DFT results

| Formula | Space group | System | Theory | Remark | Result |
|---|---|---|---|---|---|
| cubic AsB | - | As antisite on the B site, lowest-energy configuration for each charge state | HSE06 | not checked against measurements | (+2/+1) level relative to the valence band maximum 0.81 eV; pressure coefficient of ε(+2/+1) − EV 3 meV/GPa; linear pressure coefficient of E_CBM − ε(+2/+1) -10 meV/GPa |
| the aqueous oxidation of the Ge-H bond of Ge(SiH3)F2-H (a cluster model of SiGe) by H2O2 | - | 3 further explicit waters, etchant at 1 mol/L, multistep oxidation | PBE0-D3(BJ)/SMD//B3LYP-D4 | this method missed its lab check; ωB97M-V's barriers for Ge and SiGe are far above those from measured etch rates | effective activation Gibbs energy at 25 °C (maximum rise above the lowest preceding minimum, reactants included) 117.4 kJ/mol; decadic logarithm of the Eyring–Polanyi rate per bond in s⁻¹ at 25 °C with etchant at 1 mol dm⁻³ -7.8 |
| sinoite (N2OSi2) | - | H interstitial adjacent to the H interstitial, charge 0, Cs symmetry, local vibrational mode: the only one, mainly a stretch of H-H | r²SCAN | - | fraction of the mode's kinetic energy on one of the two H atoms of the defect 0.50; fractional contribution to the mode's kinetic energy from the defect's other hydrogen atom 0.50 |
| an O vacancy near the interface of SiO2 on the polar faces of 4H-SiC | - | 2.5 Å into the amorphous SiO2 from interface 2, the C face, (000-1), of 4H-SiC against SiO2, at a site bonded to 2 Si | HSE06 | one site in one model; one charge is only metastable; this method missed its lab check | optical transition level for charge -2 → -1 above EV of 4H-SiC 2.90 eV; ionic relaxation energy in charge state -1 after a vertical transition from charge state -2 1.20 eV; total mass-weighted displacement, -1/-2 3.4 amu^½ Å |
| SiH(NMe2)3 adsorbed on bare Si(100), with buckled dimers (p(2×2)) | - | coverage 0.85 per nm², intact | r2SCAN+rVV10 | this method missed its lab check; at best metastable, as a reacted form is lower in r2SCAN+rVV10 | binding energy to the surface (negative if bound) -2.14 eV |
| the gas-phase reaction MoBr5 → MoBr4 + Br | - | - | ωB97M(2)//PBE0-D3(BJ) | - | bond strength as the dissociation enthalpy at T = 298 K 132.4 kJ/mol |
| TiN | Fm-3m | - | RPBE on rescaled r2SCAN geometries | not checked against measurements | bulk Sharvin conductance per unit area in the [1-10] direction at 300 K 1.23 ×10¹⁵ S/m² |
| indium gallium zinc oxide InGaZnO4 | No. 10 | Zn antisite on the Ga site, row-ordered Ga/Zn, charge state +1, S = 1, approximately Cs symmetry | PBEsol on HSE06 geometries | - | net spin magnetization summed over all Ga sites -0.01 electrons; net spin magnetization summed over all In sites -0.01 electrons; net spin magnetization summed over all O sites 1.77 electrons; net spin magnetization summed over all Zn sites 0.24 electrons |